Calculated properties

At the r2SCAN level, Mg2PdGa3 (P63/mmc) shows a lattice parameter a of 5.229 Å, a unit cell dimension c of 8.497 Å, a ρ_calc of 6.011 g/cm³, a mean NN distance of 2.730 Å and a min. internuclear distance of 2.572 Å. At the r2SCAN level, monoclinic K2Li2PbO4 (C2/m, #12) shows a lattice parameter a of 12.14 Å, a b-axis lattice constant of 3.378 Å and a unit cell dimension c of 6.301 Å. At the r2SCAN level, a Sc-on-Ni substitution (Sc_{Ni}) in trigonal Ni2In3 (P-3m1, #164) (16.7% Sc-doped) shows a lattice parameter a of 4.508 Å, a unit cell dimension c of 5.391 Å, a doped-site bond distance d_avg, averaged over the 11 nearest neighbours of 2.870 Å and a per-atom volume change ΔV/V0 of 7.832 %. At the r2SCAN level, a Cu-on-Zn substitution (Cu_{Zn}) (site 3 of 3) in monoclinic MgZn3O4 (Cc, #9) (substituted fraction x = 1/12) shows a lattice parameter a of 6.513 Å, a b-axis lattice constant of 11.14 Å, a unit cell dimension c of 6.124 Å, a doped-site bond distance d_avg, averaged over the 4 nearest neighbours of 1.981 Å and a per-atom volume change ΔV/V0 of -0.134 %. At the r2SCAN level, Ag8Cu (P-31m) shows a lattice parameter a of 4.967 Å and a unit cell dimension c of 7.031 Å. According to r2SCAN, Ca substituting for Sr in Sr2SnO4 (Cmce) (1 in 8) has a lattice parameter a of 5.706 Å, a b-axis lattice constant of 12.56 Å, a unit cell dimension c of 5.762 Å, a doped-site bond distance d_avg, averaged over the 8 nearest neighbours of 2.679 Å and a per-atom volume change ΔV/V0 of -0.799 %. According to r2SCAN, an In-on-Ge substitution (In_{Ge}) in hexagonal Hf3Zr2Ge3 (P63/mcm, #193) (substituted fraction x = 1/12) has a lattice parameter a of 8.039 Å, a unit cell dimension c of 5.588 Å, a doped-site bond distance d_avg, averaged over the 11 nearest neighbours of 2.995 Å and a per-atom volume change ΔV/V0 of 1.330 %. Experimentally, GaSb (cubic, F-43m) has a density of 5.61 g/cm³. According to HSE06, wurtzite gallium antimonide (P63mc, #186) has a lattice parameter a of 4.326 Å, a unit cell dimension c of 7.129 Å, a ρ_calc of 5.505 g/cm³, a mean NN distance of 2.654 Å and an average bond length from Sb to its 4 closest atoms of 2.657 Å.